Computed values

At the r2SCAN+SOC level, a neutral Ru vacancy (site 2 of 3) in WRu5Al4 (P4/mmm) (40-atom cell) shows a N(E) within ~0.4 eV of EF of 0.652 states/eV per atom. At the r2SCAN+SOC level, a neutral Si-on-Ti antisite (next to 8 Si and 4 Ti) in ZrTi3V2Si6 (Pm) (24-atom cell) shows a N(E) within ~0.4 eV of EF of 0.611 states/eV per atom. According to r2SCAN, the P_As defect (next to 4 Y and 2 Zr) in Y3ZrAs4 (Cmmm) (1 in 16) has a N(E) within ~0.4 eV of EF of 0.247 states/eV per atom. At the PBEsol level, Al substituting for Co (site 3 of 4) in Co4Ni3Cu3 (P3m1) (25% Al) shows a N(E) within ~0.4 eV of EF of 1.000 states/eV per atom, a spin polarization near the Fermi level of -42.13 %, a total magnetization of the cell of 4.626 Bohr magnetons and a maximum spin magnetic moment on a single atom of 1.690 Bohr magnetons.